Simulation summary

Compound, Space group, System, Functional, Remark, Result
the reaction SiH2I2* → SiH2I* + I* on Ni/Si-terminated NiSi(111) precovered with 8.6 CO per nm², -, 1.16 nm² cell, harmonic transition-state theory on r2SCAN+rVV10//rev-vdW-DF2, "the same calculation in rev-vdW-DF2 missed its lab check on clean surfaces' barriers; the surface itself rearranges; the layer rearranges into a higher form than its reference, and a lower one may exist", "log10(k_rev/s⁻¹) at 300 °C, per site at unit coverages -11.0"
SiC (silicon carbide), No. 186, "Si-site Ta at the C core of the vacancy-type Frank partial dislocation, 4H, 1/4[0001] Burgers vector, ⟨11-20⟩ line, (0001) fault, lowest core configuration found, one defect per 12.3 Å of dislocation line", r²SCAN, not checked against measurements, (+1/0) transition level above the bulk valence band maximum for the defect at the dislocation core 1.50 eV; (0/-1) transition level above the bulk valence band maximum for the defect at the dislocation core 1.65 eV; bulk defect level (+1/0) above E_v 2.18 eV
H_i in the interfacial region of HfSiO4 on Si(001), -, "0.1 Å into the Si from interface 1, the upper (001) face of Si against HfSiO4, bonded to 1 O at charge +1, bonded to 1 Si at charge -1", HSE06, one site in one model, "net magnetic moment (spin only) in charge state +1 0.00 μ_B; shortest interatomic distance from the H atom to a bonded neighbour, O, charge state +1 0.968 Å; IAO partial charge on H (charge state +1) 0.41 e"
CdTe (F-43m) with In on 3.12% of the Cd sites (4.5×10²⁰ cm⁻³), -, "periodic array of neutral dopants, at the undoped r2SCAN+rVV10 lattice, no spin-orbit coupling", LAK on r2SCAN geometries, not checked against measurements; a negative gap means that bands overlap; its carriers are neither clearly free nor bound, computed minimum filled-to-empty band gap E_gap of the doped material across the Brillouin-zone sampling points -0.339 eV
cleavage of AlH(CH3)* into Al(CH3)* and H* on Al/Cu-terminated η2-CuAl(001) (setting with b shortest and a longest), -, -, harmonic transition-state theory on RPBE//rev-vdW-DF2, -, "log10 of the forward rate constant in s⁻¹ at 200 °C 5.3; log10 of the forward rate constant in s⁻¹ at 300 °C 6.7; log10 of the forward rate constant in s⁻¹ at 400 °C 7.8; log10(k_rev/s⁻¹) at 300 °C, per site at unit coverages 8.7"
atom of chlorine bound to the silicon-terminated (111) face of CoSi2 already covered with 5.4 cobalt atoms per square nanometer, -, periodic surface cell of 1.12 square nanometres, RPBE//rev-vdW-DF2, the same calculation in rev-vdW-DF2 missed its lab check on clean surfaces, "adsorption energy, with more negative values meaning stronger binding -2.94 eV; change in adsorption energy relative to the clean surface (positive = weaker binding) -0.20 eV"
Co (cobalt), No. 225, "freestanding [100]-oriented nanowire, 1 nm in diameter,, 26-atom repeat unit", RPBE on rescaled PBEsol geometries, a lower magnetic state may have been missed, Fermi-level DOS per atom 1.10 states/(eV atom)
amorphous indium gallium zinc oxide with an atomic ratio of In:Ga:Zn = 1:1:4, -, "Zn atom (bonded to 4 O at 1.90 to 2.06 Å), pristine, quenched model 5", LAK on r2SCAN geometries, such values missed their lab check; a learned potential made the glass, ⁶⁷Zn quadrupolar coupling constant C_Q -20.8 MHz